Computed values

Zn2SnGeO6 (R3) (+1.6% biaxial strain in the (10-10) plane, other dimensions held) was studied in PBEsol, where its strain energy per atom equals 6.644 meV/atom and its average in-plane normal stress (+ tensile, − compressive) equals 6.544 GPa. Within PBEsol, B6P5N (Cm, No. 8) (sheared by +4.5% between the [100] and [010] axes) is found to have a computed E_g of 0.8 eV. Within r²SCAN, CrTiN2 (P4/mmm, No. 123) is found to have an electronic density of states near the Fermi level (within about 0.2 eV) of 0.308 states/eV per atom, a mean Fermi velocity ⟨v_F⟩ of 6.002 10⁵ m/s, a spin polarization ratio near the Fermi energy of -16.60 % and a maximum site-projected spin moment of 2.678 Bohr magnetons. Within PBEsol, a 2D form of NiBrI (same cell size and shape as NiClI) (remark: without LO-TO splitting) is found to have a highest phonon wavenumber at q = 0 (without LO–TO splitting) of 196 1/cm. Within HSE06, iron antimonate (Cmmm, No. 65) (uniaxial [010] strain of +2.4%, laterally clamped) is found to have a maximum site-projected spin moment of 4.071 Bohr magnetons. Rb4AsF (R-3m, No. 166) was studied in SevenNet-0 (machine-learned potential), where its heat of formation equals -0.9 eV per atom. K3Re2OBr10 (I4/mmm, No. 139) (uniaxially strained by -2% along [001]) was studied in PBEsol (remark: doubtful: the average over energy may be far from the value at the Fermi level itself, and can even change the other way), where its electronic density of states near the Fermi level (within about 0.4 eV) equals 0.334 states/eV per atom and its spin polarization ratio near the Fermi energy equals -40.43 %. Co2ZrSi2 (I4/mmm) was studied in PBEsol, where its length of lattice vector a equals 3.709 Å, its c-axis lattice parameter equals 9.607 Å, its mass density equals 6.666 g/cm3, its average nearest-neighbor distance equals 2.355 Å, its smallest first-neighbour distance of zirconium equals 2.872 Å and its distance from zirconium to the furthest atom in its first coordination sphere equals 3.034 Å. CeRhAg2In3 (P-4m2, No. 115) was studied in PBEsol, where its heat of formation equals -0.2 eV per atom. Within PBE+D3(BJ), CdSn2ZnO4 (P4mm, No. 99) (P = 3 GPa) is found to have an atomic volume of 15 Å^3/atom. zirconium silicate (F-43m, No. 216) was studied in HSE06@PBE, where its computed smallest direct gap equals 6.455 eV. Within PBEsol, LiAl7 (P-6m2, No. 187) is found to have an electronic density of states near the Fermi level (within about 0.2 eV) of 0.378 states/eV per atom. Within PBEsol, MgLa2O4 (I4/mmm, No. 139) is found to have a computed E_g of 2.4 eV. Cd2STe (R-3m) was studied in PBE, where its atomic volume equals 25 Å^3/atom. Sb (Pm-3m) was studied in r²SCAN (remark: doubtful), where its electronic density of states near the Fermi level (within about 0.2 eV) equals 0.460 states/eV per atom. InGa5N6 (Cm, No. 8) was studied in WC, where its atomic volume equals 12 Å^3/atom. Within MACE-MPA-0 (machine-learned potential), Sn2Ge5Si5 (P3m1, No. 156) is found to have a second-order elastic constant C44 of 28.53 GPa. Within PBE, chromium(II) orthosilicate (Fddd, No. 70) (uniaxial [001] strain of +3%, laterally clamped) is found to have a net magnetic moment μ of 0.0 μB per atom. Within LDA, PdPt2Co3O6 (C2/m, No. 12) (P = 8 GPa) is found to have a computed E_g of 0.0 eV. divanadium nitride (P42/mnm, No. 136) was studied in PBE, where its heat of formation equals -0.9 eV per atom. Experimentally, V2N (P-31m) has a formation enthalpy of -264.5 kJ/mol (298 K). V2WMoTe8 (Pmm2, No. 25) was studied in LDA+SOC, where its computed E_g equals 0.0 eV. Within r²SCAN, MgCr2F10 (C2, No. 5) is found to have a net magnetic moment μ of 0.0 μB per atom. Within optB88-vdW, InAlO3 (R32, No. 155) (uniaxially strained by +0.75% along [0001]) is found to have a strain energy per atom of 0.460 meV/atom and a uniaxial stress σ (positive in tension) of 1.747 GPa. Within PBE, TiTaCoAl3 (Amm2, No. 38) is found to have an electronic density of states near the Fermi level (within about 0.2 eV) of 0.722 states/eV per atom, a spin polarization ratio near the Fermi energy of -22.26 % and a maximum site-projected spin moment of 0.707 Bohr magnetons. Hf2SnO6 (P-3m1, No. 164) was studied in r²SCAN, where its atomic volume equals 11 Å^3/atom. SrAl2ZrO6 (P4/mmm) (at 4 GPa) was studied in PBE, where its conduction-band effective mass equals 0.59 mₑ. CdHgZnTe3 (P3m1, No. 156) was studied in PBE, where its lowest optical phonon frequency at Γ (imaginary shown as negative) equals 22.35 1/cm. W2MoSi6 (C222, No. 21) (uniaxial [100] strain of +4.5%, laterally clamped) was studied in HSE06, where its computed smallest direct gap equals 0.960 eV. Ga2AlAs3 (Imm2, No. 44) (under biaxial strain of -2% in the (001) plane) was studied in PBEsol (remark: without LO-TO splitting), where its highest phonon wavenumber at q = 0 (without LO–TO splitting) equals 369 1/cm. Cs2BrI (P4/mmm, No. 123) was studied in PBE, where its conduction-band effective mass equals 0.31 mₑ. Within PBEsol, TaRuIrCo (Pmmm, No. 47) is found to have a heat of formation of -0.4 eV per atom. Within PBEsol, TaNbO5 (Pm) (+2% uniaxial strain along [001], other dimensions held) (remark: doubtful) is found to have a conduction-band effective mass of 0.54 mₑ.